AsSe2 [C2] / r2SCAN and r2SCAN+rVV10 / highest polar longitudinal frequency 279 cm-1
orthorhombic lanthanum yttrium oxide LaYO<sub>3</sub> [No. 74] / r2SCAN (remark: has imaginary modes; without LO-TO splitting) / highest zone-center phonon 638 cm⁻¹
orthorhombic lanthanum zirconium oxide La<sub>2</sub>ZrO<sub>5</sub> [No. 62], electron transport / r2SCAN + spin-orbit coupling / Seebeck coefficient at 600 K (doping 1e+18 per cm³) -738 μV/K / Seebeck coefficient at 600 K (doping 1e+19 per cm³) -540 μV/K / Seebeck coefficient at 600 K (doping 1e+20 per cm³) -342 μV/K / Seebeck coefficient at 600 K (doping 1e+21 per cm³) -147 μV/K
orthorhombic InAsSe<sub>3</sub> [No. 36], electron transport / HSE06 + spin-orbit coupling / Seebeck coefficient at 600 K (doping 1e+18 per cm³) -483 μV/K / Seebeck coefficient at 600 K (doping 1e+19 per cm³) -297 μV/K / Seebeck coefficient at 600 K (doping 1e+20 per cm³) -161 μV/K / Seebeck coefficient at 600 K (doping 1e+21 per cm³) -77 μV/K
monoclinic Ag<sub>4</sub>CdSi<sub>2</sub>S<sub>7</sub> [No. 9], hole-type charge carriers / HSE06 + spin-orbit coupling / Seebeck coefficient at 900 K (doping 1e+18 per cm³) 672 μV/K / Seebeck coefficient at 900 K (doping 1e+19 per cm³) 473 μV/K / Seebeck coefficient at 900 K (doping 1e+20 per cm³) 276 μV/K / Seebeck coefficient at 900 K (doping 1e+21 per cm³) 87 μV/K
Na2ZrGe2O7 [P-1] / r2SCAN / strongest infrared line 707 cm-1 / strongest infrared line's intensity 1250 km/mol / total infrared intensity 9242 km/mol / highest polar longitudinal frequency 957 cm-1
tetragonal lithium strontium nitride Li<sub>4</sub>SrN<sub>2</sub> [No. 141] / r2SCAN + spin-orbit coupling (remark: The undoped crystal's own electrons and holes change the coefficient by 10 μV/K or more up to 10¹⁸ per cm³ at 900 K, and the second set's often at heavier doping and lower temperature too. Those values hang on the gap, and on giving electrons and holes the same relaxation time. r2SCAN usually makes a gap too narrow. HSE06 gives these bands a gap of 1.83 eV) / undoped conductivity over relaxation time (900 K) 0.0039 ×10¹⁸ per Ω m s
rhombohedral BaMg<sub>2</sub>(AsO<sub>4</sub>)<sub>2</sub> [No. 148] / r2SCAN (remark: without LO-TO splitting) / highest zone-center phonon 908 cm⁻¹
C2H4AgN5O5 [#9] / r2SCAN and r2SCAN+rVV10 (remark: signs depend on the cell's orientation) / ions' part of the Pockels coefficient (r11) 2.83 pm/V / ions' part of the Pockels coefficient (r53) -3.04 pm/V / ions' part of the Pockels coefficient (r42) 2.68 pm/V / ions' part of the Pockels coefficient (r51) 1.29 pm/V / ions' part of the Pockels coefficient (r31) -1.88 pm/V / ions' part of the Pockels coefficient (r33) -0.56 pm/V
orthorhombic strontium indium gallium sulfide Sr<sub>2</sub>InGaS<sub>5</sub> [No. 36], at 300 K / r2SCAN / lattice thermal conductivity (a) 2.0 W/(m K) / lattice thermal conductivity (b) 0.80 W/(m K) / lattice thermal conductivity (c) 1.1 W/(m K)
orthorhombic KVO(PO<sub>4</sub>) [No. 19] / r2SCAN+U and HSE06 / highest polar longitudinal frequency 1172 cm-1
rhombohedral nickel iron niobium oxide Ni<sub>2</sub>FeNbO<sub>6</sub> [No. 146] / r2SCAN+U / mean phonon frequency (Ni) 220 cm-1 / mean phonon frequency (Fe) 244 cm-1 / mean phonon frequency (Nb) 239 cm-1 / mean phonon frequency (O) 441 cm-1